formula  symmetry  system  theory  result  lab value
CaZrB4  #191  -  optB88-vdW  average DOS within approximately ±0.2 eV of the Fermi level 0.284 states/eV per atom  -
HfPtAg  I4mm  -  PBEsol  average DOS within approximately ±0.2 eV of the Fermi level 0.344 states/eV per atom; average vF 5.677 10⁵ m/s; arithmetic mean of the Voigt and Reuss shear moduli 65.88 GPa; isotropic Young's modulus in the Voigt–Reuss–Hill (VRH) scheme 175.3 GPa; stiffness matrix element C11 223.9 GPa; stiffness matrix element C12 177.6 GPa  -
TaWV2C4  P3m1  -  r2SCAN+SOC  average DOS within approximately ±0.2 eV of the Fermi level 0.765 states/eV per atom  -
MgPdAu6  #139  -  r2SCAN  average DOS within approximately ±0.2 eV of the Fermi level 0.290 states/eV per atom  -
LiNbO3-type TiFeO3  -  -  PBEsol+SOC  average DOS within approximately ±0.2 eV of the Fermi level 0.741 states/eV per atom; largest local magnetic moment (spin contribution) 3.299 Bohr magnetons; maximum absolute local orbital moment 0.050 Bohr magnetons  TiFeO3 (ilmenite, R-3): ordered moment 4 μB (for Fe)
Sc2Zr2FeRuCo2  #107  (001) in-plane biaxial strain of +2.4%  r2SCAN+rVV10  average DOS within approximately ±0.2 eV of the Fermi level 0.391 states/eV per atom; energy relative to the unstrained structure 18.84 meV atom⁻¹; mean in-plane stress σ∥ (positive = tensile) 7.763 GPa  -
HfZr2TiN2  Pm  -  MS1  average DOS within approximately ±0.2 eV of the Fermi level 0.456 states/eV per atom  -
Hf4CF3  Pm-3m  on the lattice of Hf4CN3  LDA  average DOS within approximately ±0.2 eV of the Fermi level 0.413 states/eV per atom  -
Nb2IrRh  #123  -  PBEsol  average DOS within approximately ±0.2 eV of the Fermi level 0.780 states/eV per atom; average vF 5.237 10⁵ m/s; arithmetic mean of the Voigt and Reuss shear moduli 100.6 GPa; isotropic Young's modulus in the Voigt–Reuss–Hill (VRH) scheme 267.4 GPa; stiffness matrix element C11 429.4 GPa; stiffness matrix element C12 141.4 GPa  -
CaIn2GaAl  #119  -  PBEsol  average DOS within approximately ±0.2 eV of the Fermi level 0.266 states/eV per atom; ħω_p (directional average) 4.515 eV; Drude plasma frequency for light polarized in the basal plane 5.213 eV; intraband plasma frequency ωp (E ∥ c) 2.607 eV; orientationally averaged ρλ figure of merit 21.79 10⁻¹⁶ Ω m²; ab-plane ρ × λ 16.73 10⁻¹⁶ Ω m²  -
Ta4CoSi  I422  +1.6% uniaxial strain along [110]  HSE03+SOC  average DOS within approximately ±0.2 eV of the Fermi level 0.741 states/eV per atom; energy relative to the unstrained structure 3.941 meV atom⁻¹; applied uniaxial stress (σ > 0 for tension) 4.978 GPa  -
Hf2CSb  #194  -  PBEsol  average DOS within approximately ±0.2 eV of the Fermi level 0.454 states/eV per atom  -
Hf4FeNi  P4/mmm  on the lattice of Ti4FeNi  PBEsol  average DOS within approximately ±0.2 eV of the Fermi level 0.809 states/eV per atom  -
Ru2Pt3  #166  (0001) in-plane biaxial strain of +1.6%  r2SCAN  average DOS within approximately ±0.2 eV of the Fermi level 1.079 states/eV per atom; energy relative to the unstrained structure 13.35 meV atom⁻¹; mean in-plane stress σ∥ (positive = tensile) 8.613 GPa  -
Mg4Rh3Ni  #166  -  LDA+SOC  average DOS within approximately ±0.2 eV of the Fermi level 0.530 states/eV per atom  -
Li2RhIn  F-43m  -  r2SCAN  average DOS within approximately ±0.2 eV of the Fermi level 0.339 states/eV per atom; average vF 7.912 10⁵ m/s; ħω_p (directional average) 6.212 eV; orientationally averaged ρλ figure of merit 10.74 10⁻¹⁶ Ω m²  -
Nb3Se2Te4  #156  -  r2SCAN+rVV10+SOC  average DOS within approximately ±0.2 eV of the Fermi level 0.988 states/eV per atom  -
Ga4N3As  #156  +1.5% axial strain in the [1-100] direction  r2SCAN+SOC  average DOS within approximately ±0.2 eV of the Fermi level 0.076 states/eV per atom; energy relative to the unstrained structure 1.599 meV atom⁻¹; applied uniaxial stress (σ > 0 for tension) 2.730 GPa  -
NbMo2Pt  #123  -  TM  average DOS within approximately ±0.2 eV of the Fermi level 1.011 states/eV per atom; average vF 5.060 10⁵ m/s  -
ordered Ta0.75Nb0.25N  #187  -  PBEsol  average DOS within approximately ±0.2 eV of the Fermi level 0.058 states/eV per atom; arithmetic mean of the Voigt and Reuss shear moduli 251.0 GPa; isotropic Young's modulus in the Voigt–Reuss–Hill (VRH) scheme 610.2 GPa; stiffness matrix element C11 658.9 GPa; stiffness matrix element C12 215.7 GPa; stiffness matrix element C13 156.8 GPa  -
TiMoCN  R-3m  -  N12  average DOS within approximately ±0.2 eV of the Fermi level 0.526 states/eV per atom  -
Au2Ag2In  #12  -  r2SCAN  average DOS within approximately ±0.2 eV of the Fermi level 0.267 states/eV per atom; ħω_p (directional average) 8.180 eV; orientationally averaged ρλ figure of merit 9.773 10⁻¹⁶ Ω m²  -
TiZr2Si2  #127  in the TiTa2Si2 lattice  r2SCAN-L  average DOS within approximately ±0.2 eV of the Fermi level 0.880 states/eV per atom  -
MgCdPd3Si  #160  -  r2SCAN+rVV10  average DOS within approximately ±0.2 eV of the Fermi level 0.195 states/eV per atom  -